Within HSE06, interstitial C near the interface of SiO2 on the polar faces of 4H-SiC (1.0 Å into the amorphous SiO2 from interface 1, the Si face, (0001), of 4H-SiC against SiO2, bonded to 1 H + 1 O + 1 Si at charge +2, bonded to 1 O + 3 Si at charge -2) (remark: one site in one model; one charge is only metastable; includes a wider rearrangement of the stack; this method missed its lab check; includes rebonding) is found to have a vertical charge transition level (charge -2 to -1) above the valence-band maximum of 4H-SiC of 2.01 eV, an E_rel (q: -2 → -1, after the vertical transition) of 1.77 eV and a configuration-coordinate difference ΔQ between the -1 and -2 charge states of 18.0 amu^½ Å.